Simulation summary

| Formula | Space group | System | Functional | Remark | Result |
|---|---|---|---|---|---|
| ZrSrF6 | No. 148 | - | GAM | doubtful | harmonic average of the effective mass of holes over crystal directions 6.310 m_e |
| Hg2SO4 | P2/c | - | r2SCAN+D3(BJ) | - | harmonic average of the effective mass of holes over crystal directions 0.512 m_e |
| AgBC4N4 | No. 215 | uniaxial [001] strain of +1.6% | DFT (r2SCAN) | doubtful | harmonic average of the effective mass of holes over crystal directions 4.487 m_e |
| ordered Sr0.5Ca0.5F2 | No. 123 | -3% (001) biaxial strain | DFT-PBEsol | - | harmonic average of the effective mass of holes over crystal directions 2.136 m_e; E_strain 13.54 meV atom⁻¹; direction-averaged in-plane stress σ_ip (positive for tension) -5.108 GPa |
| UH2O4 | Cmce | +3% biaxial strain in the (100) plane, other dimensions held | DFT-PBEsol | - | harmonic average of the effective mass of holes over crystal directions 1.926 m_e; E_strain 6.854 meV atom⁻¹; direction-averaged in-plane stress σ_ip (positive for tension) 3.087 GPa |
| ordered Zr0.5Ti0.5GeO4 | No. 82 | +1.2% (001) biaxial strain | optB88-vdW | doubtful | harmonic average of the effective mass of holes over crystal directions 1.113 m_e |
| CClN | Pmmn | - | r2SCAN+D3(BJ) | doubtful | harmonic average of the effective mass of holes over crystal directions 4.171 m_e |
| ZnCd2S2Se | No. 156 | at p = 6 GPa | WC | - | harmonic average of the effective mass of holes over crystal directions 0.259 m_e |
| Ni4ZrHf2As4 | No. 121 | at the lattice parameters of Hf2ZrNi4Sb4 | DFT-PBEsol | - | harmonic average of the effective mass of holes over crystal directions 0.424 m_e |
| ordered SnSe0.5Te0.5 | No. 31 | +2.4% strain along the [100] axis, no transverse cell relaxation | r2SCAN+rVV10 | - | harmonic average of the effective mass of holes over crystal directions 0.226 m_e; E_strain 3.415 meV atom⁻¹; uniaxial normal stress (compression negative) 1.504 GPa |
| Cd2Mn2SSe3 | P1 | +1.2% uniaxial strain along [001] | DFT (r2SCAN) | - | harmonic average of the effective mass of holes over crystal directions 0.720 m_e; highest spin magnetic moment among all atomic sites 4.393 μ_B; E_strain 0.503 meV atom⁻¹; uniaxial normal stress (compression negative) 0.552 GPa |
| ordered AlP0.25As0.25Sb0.5 | No. 121 | - | DFT-PBEsol | - | harmonic average of the effective mass of holes over crystal directions 0.225 m_e |
| C10CdMn2O10 | No. 2 | - | vdW-DF-C09 | - | harmonic average of the effective mass of holes over crystal directions 3.040 m_e |
| CuNa2AsO4 | No. 1 | at the lattice parameters of Ag2CuAsO4 | DFT-PBEsol | doubtful | harmonic average of the effective mass of holes over crystal directions 5.532 m_e |
| CsNa2Sb | R3m | - | DFT (r2SCAN) | - | harmonic average of the effective mass of holes over crystal directions 0.564 m_e |
| C5H5N3Te | No. 2 | - | rVV10 | - | harmonic average of the effective mass of holes over crystal directions 2.127 m_e |
| spinel Ga2ZnO4 | No. 227 | uniaxial [001] strain of +1.6% | hybrid DFT (HSE06) | doubtful | harmonic average of the effective mass of holes over crystal directions 1.479 m_e |
| SnMgPAs | No. 24 | - | DFT (LDA) | - | harmonic average of the effective mass of holes over crystal directions 0.188 m_e |
| scheelite-type VLuO4 | - | sheared by +2.25% between the [001] and [100] axes | DFT-PBEsol | - | harmonic average of the effective mass of holes over crystal directions 1.996 m_e; E_strain 1.055 meV atom⁻¹; τ 1.324 GPa |
| TaCu3S3Te | No. 160 | - | DFT (r2SCAN) | - | harmonic average of the effective mass of holes over crystal directions 0.628 m_e |
| Bi2PS2 | C2/m | - | DFT (r2SCAN) | - | harmonic average of the effective mass of holes over crystal directions 0.280 m_e; median energy of optical transitions 3.426 eV |
| SrCaY4O8 | F-43m | -1.6% biaxial strain in the (001) plane | DFT-PBEsol | doubtful | harmonic average of the effective mass of holes over crystal directions 1.505 m_e |
| SnAl2MgO6 | No. 164 | - | MS2 | - | harmonic average of the effective mass of holes over crystal directions 1.245 m_e |
| ordered Zn2Si0.5Ge0.5O4 | No. 12 | - | DFT (r2SCAN) | doubtful | harmonic average of the effective mass of holes over crystal directions 2.549 m_e |